First-principles data

With TASK, we obtain for V_O near the interfaces of a HfO<sub>2</sub>/SiO<sub>2</sub> bilayer on Si(001) (lower Si(001) face, interface 4 with a-SiO<sub>2</sub>, site 1.3 Å into the SiO<sub>2</sub>, bonded to 2 Si) (remark: one site in one model; one charge is only metastable; the same calculation in HSE06 missed its lab check) a transition level above valence band of Si (+2/+1) of -0.14 eV, a transition level above valence band of Si (+2/0) of -0.75 eV and a transition level above valence band of Si (+1/0) of -1.35 eV.
Calculations on O-vacancy defect near the interface between SiO<sub>2</sub> and Si(111) (2.5 Å from interface 2 in a-SiO<sub>2</sub>, coordinated by 2 Si) with TASK (remark: one site in one model; a metastable level in HSE06; a lower state of another sort isn't counted; the same calculation in HSE06 missed its lab check) yield a transition level above valence band of Si (+2/+1) of 0.25 eV.